Calculated properties

compound	space group	method	result
triclinic LiLa₂TaS₄O₂	P1, triclinic	MACE-MPA-0 (machine-learned potential)	arithmetic mean of the Voigt and Reuss shear moduli 22.71 GPa; isotropic Young's modulus in the Voigt–Reuss–Hill (VRH) scheme 59.20 GPa; ν (Hill average) 0.303; longitudinal wave speed c_L in a polycrystal 3.986 km/s; transverse sound velocity v_t of the polycrystalline aggregate 2.119 km/s; Debye temperature (elastic) 257.4 K
tetragonal Lu₂Zn₂AsSbO₂	P4mm, tetragonal	PET-MAD-S 1.6 (machine-learned potential)	arithmetic mean of the Voigt and Reuss shear moduli 33.90 GPa; isotropic Young's modulus in the Voigt–Reuss–Hill (VRH) scheme 88.87 GPa; second-order elastic constant C11 161.9 GPa; second-order elastic constant C12 54.70 GPa; second-order elastic constant C13 42.31 GPa; second-order elastic constant C33 114.7 GPa
tetragonal Cs₃AuI₂	I4/mmm, tetragonal	PET-MAD-S 1.6+D3(BJ) (machine-learned potential)	arithmetic mean of the Voigt and Reuss shear moduli 5.09 GPa; isotropic Young's modulus in the Voigt–Reuss–Hill (VRH) scheme 13.07 GPa; second-order elastic constant C11 17.04 GPa; second-order elastic constant C12 11.74 GPa; second-order elastic constant C13 1.17 GPa; second-order elastic constant C33 28.24 GPa
YOs	P63/mmc	MACE-MPA-0 (machine-learned potential)	arithmetic mean of the Voigt and Reuss shear moduli 40.74 GPa; isotropic Young's modulus in the Voigt–Reuss–Hill (VRH) scheme 108.8 GPa; second-order elastic constant C11 156.8 GPa; second-order elastic constant C12 70.44 GPa; second-order elastic constant C13 71.03 GPa; second-order elastic constant C33 290.1 GPa
tetragonal Hf₈Ag₂CuNi	I4/mmm, tetragonal	SevenNet-l3i5 (machine-learned potential)	arithmetic mean of the Voigt and Reuss shear moduli 28.06 GPa; isotropic Young's modulus in the Voigt–Reuss–Hill (VRH) scheme 77.87 GPa; highest phonon frequency at q = 0 for the cell used in the calculation 156.5 1/cm; ν (Hill average) 0.388; longitudinal wave speed c_L in a polycrystal 3.494 km/s; transverse sound velocity v_t of the polycrystalline aggregate 1.498 km/s
cubic Zr₃TiAg₄In₄	P-43m, cubic	SG4	arithmetic mean of the Voigt and Reuss shear moduli 38.81 GPa; isotropic Young's modulus in the Voigt–Reuss–Hill (VRH) scheme 103.3 GPa; highest phonon frequency at q = 0 for the cell used in the calculation 208.5 1/cm; excess enthalpy over a mechanical mixture of F-43m ZrAgIn and F-43m TiAgIn 6.528 meV per atom; ν (Hill average) 0.331; longitudinal wave speed c_L in a polycrystal 4.452 km/s
monoclinic Pd₂Te₂SeS	Pm, monoclinic	PET-OMat-S (machine-learned potential)	arithmetic mean of the Voigt and Reuss shear moduli 19.76 GPa; isotropic Young's modulus in the Voigt–Reuss–Hill (VRH) scheme 52.70 GPa; ν (Hill average) 0.334; longitudinal wave speed c_L in a polycrystal 3.296 km/s; transverse sound velocity v_t of the polycrystalline aggregate 1.646 km/s; Debye temperature (elastic) 196.3 K
cubic Au₇Sn	Fm-3m, cubic	PET-MAD-S 1.6 (machine-learned potential)	arithmetic mean of the Voigt and Reuss shear moduli 14.34 GPa; isotropic Young's modulus in the Voigt–Reuss–Hill (VRH) scheme 41.26 GPa; second-order elastic constant C11 131.3 GPa; second-order elastic constant C12 103.5 GPa; second-order elastic constant C44 14.61 GPa; ν (Hill average) 0.439